We ran DFT (r2SCAN) on BiFe₂Sb₃F₁₆ (Cm) (remark: doubtful) and found that its electron effective mass m* is 4.75 mₑ.